Computed values

Within GGA-PBEsol, Ge1 Mg4 Sb8 Sn3 [P1] is found to have a hole mass (harmonic mean over directions) of 0.112 m_e.
Within r2SCAN meta-GGA, LuCoGaO4 [Cm] (at 3 GPa) is found to have a longest distance from Co to its first shell of neighbours of 2.305 Å and a change in volume of -1.651 %.
In3 Mg2 [R-3m] ((11-20) in-plane biaxial strain of -4.5%, no out-of-plane cell relaxation) was studied in SevenNet-0 (machine-learned potential), where its energy relative to the unstrained cell equals 29.69 meV/atom and its mean in-plane stress, positive in tension equals -4.848 GPa.
Within SevenNet-0 (machine-learned potential), Co2PtCu2 [R-3m] (remark: without LO-TO splitting) is found to have a highest zone-center phonon frequency of 244 cm⁻¹.
Within GGA-PBEsol, AuAg4CuSn4 [Pm] (-0.5% biaxial strain in the (100) plane) is found to have a longest distance from Ag to its first shell of neighbours of 3.497 Å and a strain normal to the (100) plane of 0.895 %.
Within LAK, Ir1 Mo2 O8 W1 [P2/m] is found to have a density of states within about 0.4 eV of the Fermi level of 0.434 states/eV per atom.
Hf3Ta2AlC2 [P3m1] was studied in GGA-PBEsol, where its density of states within about 0.2 eV of the Fermi level equals 0.581 states/eV per atom.
Within PET-MAD-S 1.6 (machine-learned potential), anti-K2NiF4-type Ca4As2O (biaxially strained by +0.75% in the (100) plane) is found to have an energy relative to the unstrained cell of 1.151 meV/atom and a mean in-plane stress, positive in tension of 1.066 GPa.